Simulation summary

- hexagonal La2O3, La-site Y (Y_{La}), in its lowest form at each charge: HSEsol (remark: not checked against measurements) transition level above valence band (+1/0) 0.35 eV, pressure coefficient of the transition level's height above the valence band (+1/0) -22 meV/GPa, pressure coefficient of the transition level's depth below the conduction band (+1/0) 23 meV/GPa
- isolated neutral Co–As diatomic system, lowest electronic state found, classical scattering by the repulsive part of the potential, by centre-of-mass energy: scalar-relativistic CCSD(T) (remark: not checked against measurements; less sure, as one determinant describes the pair poorly) momentum-transfer cross section (at 100 eV) 3.59 Å²
- 4H-SiC (space group P63mc, no. 186), pair made of a H interstitial defect and C-site N (H_{i}–N_{C}), 4H polytype, charge +1, spin 1/2, on the quasi-cubic site of C, about Cs symmetry, nucleus: Si with 4 C at 1.88 to 1.89 Å, 3.99 Å from the atom with the most spin: r2SCAN on HSE06 geometries (remark: this charge is never the stable one) net spin on the atom (in its Voronoi cell) 0.014 electrons
- dissociation of adsorbed SiHCl into adsorbed SiH and adsorbed Cl on the Ru/Si-terminated (110) surface of CsCl-type RuSi: harmonic transition-state theory on r2SCAN+rVV10//rev-vdW-DF2 (remark: the same calculation in rev-vdW-DF2 missed its lab check on barriers; the saddle has no imaginary mode on a rigid slab) log10 of the forward rate constant in s⁻¹ (200 °C) 6.5, log10 of the forward rate constant in s⁻¹ (300 °C) 7.6, log10 of the forward rate constant in s⁻¹ (400 °C) 8.3, log10 of the backward rate constant in s⁻¹ (300 °C, per site at unit coverages) 11.9
- one Cl atom replacing one O atom in amorphous Ga-Zn oxide (Ga:Zn atomic ratio 1:5), mean over sites: r2SCAN meta-GGA (remark: a learned potential made the glass; not checked against measurements; some of its traps are shallow in r2SCAN, and may ionise in a larger cell) transition level below conduction band (+1/-1) -0.42 eV
- dehydrated amorphous SiO2 surface exposing strained silicon atoms and bearing 1.4 free OH groups per square nanometer, surface Si atom (bonded to 3 O, and to C of the adsorbate; 1.3 Å below the adsorbate-free surface's top heavy atom) beside reacted hexafluorobutadiene (inserted into a surface Si-O bond), coverage 0.69 per nm²: r2SCAN+rVV10 (remark: one small patch, and a learned potential made the glass; the surface is metastable, as it has a lower form; other products may be lower) shortest bond length Si-O 1.62 Å, longest bond length Si-O 1.65 Å, bond length Si-C (to the adsorbate) 1.91 Å
- metal-insulator-metal stack of amorphous HfO2 and amorphous SiO2 with TiN(001) electrodes (oxygen excess of 1.7 nm⁻²), N atom (bonded to 6 Ti at 2.00 to 2.21 Å; bonded to the added Ti; in the electrode's outer plane against the amorphous HfO2) at Ti on Hf's site (2.1 Å into the amorphous HfO2 from the electrode's outer plane) in a stack: r2SCAN ΔSCF (remark: atoms' shifts narrowly missed their lab check; one small model of the interface; includes a wider rearrangement of the stack) core-level N 1s binding-energy shift (relative to the same atom without the defect) 0.49 eV
- oxygen vacancy near the HfO2/Si(001) interface, 3.8 Å into the amorphous HfO2 from interface 1, the upper (001) face of Si against HfO2, at a site bonded to 4 Hf: TASK (remark: one site in one model; one charge is only metastable; the same calculation in HSE06 missed its lab check) transition level above valence band of Si (+1/0) 1.59 eV
- Co(CH2CHCH2)(CO)3 + Zn(C2H5)2 → Co(C2H5)(CO)3 + Zn(CH2CHCH2)(C2H5) (gas-phase ligand exchange): ωB97X-D3(BJ) reaction entropy at 298 K and 1 bar 14.9 J/(mol K), zero-point contribution to the reaction enthalpy -3.6 kJ/mol
- surface reaction cyclo[C(CHCH3)CHCHCHCH](ads) → cyclo[C(CHCH2)CHCHCHCH](ads) + H(ads) on Ir(211): rev-vdW-DF2 (remark: this method missed its lab check) activation barrier from the adsorbed reactant 0.38 eV, energy of the transition state relative to the gas-phase reactant -3.59 eV
- SiO2 on polar-face GaN, Si atom (bonded to 4 O at 1.59 to 1.83 Å; 3.2 Å from the defect's centre; 3.9 Å into the amorphous SiO2 from the interface at the Ga face (0001) of GaN) at an O vacancy (charge +2; 3.6 Å into the amorphous SiO2 from the interface at the Ga face (0001) of GaN) in a stack: r2SCAN ΔSCF on HSE06 geometries (remark: atoms' shifts narrowly missed their lab check; one small model of the interface; atoms move off their sites; the frozen core made Si's shifts 12% too large in test molecules) core-level Si 2p binding-energy shift (relative to the same atom without the defect) 2.05 eV
- clean TiN(100) vs. a-SiO2 with 4.1 OH/nm², initial uptake of RuO4 after the inhibitor butyl(dimethylamino)dimethylsilane (100 Pa; a full layer wherever it stays), precursor at 10 Pa: transition-state theory on r2SCAN+rVV10 (no better than guessing on published processes) (remark: this method missed its lab check on sticking probabilities; first steps on ideal surfaces, not a film's selectivity; one patch of a glass that a learned potential made; the slab has a lower form; this approach missed its lab check on selectivity; uptake on SiO2 may be too high; uptake on TiN(100) may be too high) log10 of the uptake rate on TiN(100) over that on SiO2 (150 °C) 8.4, log10 of the uptake rate on TiN(100) over that on SiO2 (250 °C) 7.3, log10 of the uptake rate on TiN(100) over that on SiO2 (350 °C) 7.3